Crystal	Space group	Functional	Result
CaAuZn11	C2/m	DFT-r2SCAN	nearest-neighbour spacing d(Zn–Zn) 2.55 Å; dNN(Au–Zn) 2.59 Å; dNN(Ca–Zn) 3.17 Å
Co3PdGa4	Pmmm	DFT-r2SCAN	dNN(Co–Ga) 2.43 Å; dNN(Pd–Ga) 2.54 Å
YFe2Al9	#141	DFT-r2SCAN	dNN(Fe–Al) 2.51 Å; nearest-neighbour spacing d(Al–Al) 2.59 Å; dNN(Y–Al) 3.26 Å
HfTiAl	#194	DFT-r2SCAN	dNN(Ti–Al) 2.68 Å; nearest-neighbour spacing d(Hf–Hf) 2.91 Å
Cu3(PO4)2	#2	DFT-r2SCAN	dNN(P–O) 1.51 Å; dNN(Cu–O) 1.91 Å
Nb4W3Cr	#123	DFT-r2SCAN	dNN(Nb–Cr) 2.73 Å; dNN(Nb–W) 2.78 Å
Hf3Rh2Pd	#123	DFT-r2SCAN	dNN(Hf–Rh) 2.81 Å; dNN(Hf–Pd) 2.87 Å
CrPd5Sb	P4/mmm	DFT-r2SCAN	dNN(Pd–Sb) 2.64 Å; dNN(Cr–Pd) 2.78 Å; nearest-neighbour spacing d(Pd–Pd) 2.78 Å
C4H7N3O3	#14	r2SCAN+rVV10	dNN(H–N) 1.05 Å; dNN(C–H) 1.07 Å; dNN(O–N) 1.24 Å; dNN(C–N) 1.33 Å
MnRu5Ga6	#71	DFT-r2SCAN	dNN(Ru–Ga) 2.53 Å; dNN(Mn–Ga) 2.68 Å
CaPuBr6	#148	r2SCAN+rVV10	dNN(Pu–Br) 2.76 Å; dNN(Ca–Br) 2.89 Å
BaOs2F12	#2	r2SCAN+rVV10	dNN(Os–F) 1.84 Å; dNN(Ba–F) 2.76 Å
KAcCdSe3	#11	r2SCAN+rVV10	dNN(Cd–Se) 2.59 Å; dNN(Ac–Se) 3.07 Å; dNN(K–Se) 3.34 Å
Cs2TeCl	Cmcm	r2SCAN+rVV10	nearest-neighbour spacing d(Te–Te) 3.03 Å; dNN(Cs–Cl) 3.34 Å
Zn2Pt2O7	#227	DFT-r2SCAN	dNN(Pt–O) 1.95 Å; dNN(Zn–O) 2.13 Å
LiZnBr3	P21/m	r2SCAN+rVV10	dNN(Zn–Br) 2.37 Å; dNN(Li–Br) 2.57 Å
La8PdGe2	C2/m	DFT-r2SCAN	dNN(La–Pd) 2.98 Å; dNN(La–Ge) 3.19 Å
Ba3CaSn2O9	#164	DFT-r2SCAN	dNN(Sn–O) 2.04 Å; dNN(Ca–O) 2.25 Å; dNN(Ba–O) 2.96 Å
Cd3In2Br8	#12	r2SCAN+rVV10	dNN(Cd–Br) 2.74 Å; dNN(In–Br) 3.16 Å
Y5AlTe4	#87	r2SCAN+rVV10	dNN(Y–Al) 2.90 Å; dNN(Y–Te) 3.06 Å
Ba2ThRuO6	#12	DFT-r2SCAN	dNN(Ru–O) 1.95 Å; dNN(Th–O) 2.27 Å; dNN(Ba–O) 2.83 Å
CsEu2Cl5	#140	r2SCAN+rVV10	dNN(Eu–Cl) 2.85 Å; dNN(Cs–Cl) 3.57 Å
HfPd2Zn2	#15	DFT-r2SCAN	dNN(Pd–Zn) 2.68 Å; dNN(Hf–Pd) 2.75 Å
Y2PdAl6	#164	DFT-r2SCAN	dNN(Pd–Al) 2.56 Å; dNN(Y–Al) 3.09 Å
Rb3Ag2MnBr8	#164	r2SCAN+U+rVV10	dNN(Ag–Br) 2.49 Å; dNN(Mn–Br) 2.60 Å; dNN(Rb–Br) 3.22 Å
Ba2NiSn6	#164	DFT-r2SCAN	dNN(Ni–Sn) 2.59 Å; dNN(Ba–Sn) 3.65 Å
Y3NiZn2	#62	DFT-r2SCAN	dNN(Ni–Zn) 2.44 Å; dNN(Y–Ni) 2.69 Å
CeAu2Cd	#225	DFT-r2SCAN	dNN(Au–Cd) 3.08 Å; dNN(Ce–Au) 3.08 Å
Li2MnCr3O8	#12	r2SCAN+U	dNN(Mn–O) 1.91 Å; dNN(Cr–O) 1.92 Å; dNN(Li–O) 1.94 Å
ScHfSb	#139	DFT-r2SCAN	nearest-neighbour spacing d(Hf–Hf) 2.94 Å; dNN(Sc–Sb) 2.95 Å
PbPaVO5	#15	DFT-r2SCAN	dNN(V–O) 1.88 Å; dNN(Pa–O) 2.15 Å; dNN(Pb–O) 2.41 Å
SrCaAu2Sb2	#164	r2SCAN+rVV10	dNN(Au–Sb) 2.70 Å; dNN(Ca–Au) 3.29 Å; dNN(Sr–Sb) 3.44 Å